First-principles data

Formula; Space group; System; Functional; Remark; Calculated bandgap energy [eV]; measured
InCuCd2S4; I-42m; constrained to the Mg2CuInS4 lattice; HSE06; -; 1.62; -
ordered Zn0.25Cd0.75Te0.75Se0.25; R3m; -; r²SCAN; -; 1.09; -
HOF; P212121; -; optB88-vdW; -; 2.91; -
MgI2; R-3m; -; HSE06+D3; -; 4.33; -
TlSrNaCl6; P312; -; HSE06; -; 3.41; -
Ba2SrCaAu; P4/mmm; -; optB86b-vdW; -; 0.00; -
GaIrLa2Sb; P4/mmm; -; mBEEF; -; 0.00; -
ordered HgBr0.5I0.5; P42cm; constrained to the Au2BrI lattice; LDA; -; 0.00; -
wurtz-kesterite ZnCu2SiS4; -; -; r²SCAN+rVV10; -; 2.16; ZnCu2SiS4 (orthorhombic, wurtzite-derived, Pmn21): band gap = 3.04 eV
SnZrSe4; P2/m; -; rVV10; -; 0.00; -
GaNaO2; R-3m; (0001)-plane biaxial strain: +3%, cell clamped out of plane; r²SCAN+rVV10; -; 3.57; -
ZrMgSe2; P63/mmc; -; HSE06; -; 0.69; -
orthorhombic SiS2; -; -; DD-r²SCANH; -; 4.82; -
RuCoAl2; Fm-3m; -; LDA; -; 0.00; -
orthorhombic CaCl2; Pnnm; -; TASK; -; 7.37; band gap = 10.5 eV (single crystal, XPS and quantum yield)
RbNaMg2As2; P4mm; -; rev-vdW-DF2; -; 0.65; -
WTi2HfN4; Pmm2; -; HSE06; -; 0.00; -
AcCsF4; P4/mmm; +3% strain along [001], no Poisson relaxation; PBEsol; -; 5.93; -
Ca3NBi; P63/mmc; -; PBEsol; -; 0.37; -
Zn3Ge; Pm-3m; constrained to the Cu3Ge lattice; r²SCAN; -; 0.00; -
ZnSnPb2S4; Pm; -; HISS; -; 1.98; -
ZnGaScO4; R3m; +0.75% equibiaxial strain in (0001); r²SCAN; -; 2.96; -
ZrSSe; P3m1; +1% equibiaxial strain in (0001); HSE06+D3(BJ); -; 1.43; ZrSSe (P-3m1): band gap = 1.46 eV (single crystal, n-type, approximate)
ordered CaMnSn0.75Ge0.25; I4mm; -; HSE06; not the ground state; 0.00; -